Computed values

When Ti3Mo5 (space group Cmmm) is calculated with DFT-PBEsol, the volumetric mass density is 8.478 g cm⁻³, the mean nearest-neighbor separation is 2.694 Å, the unit cell dimension a is 6.251 Å, the b-axis length is 8.781 Å, the lattice constant c is 4.448 Å and the average distance from the Mo site to its first coordination shell is 2.853 Å.
When tetragonal Ca6SnSiO2 (space group P4/mmm) (under biaxial strain of +2.4% in the (110) plane) is calculated with SOGGA11, the volume per atom is 24.3 Å^3/atom.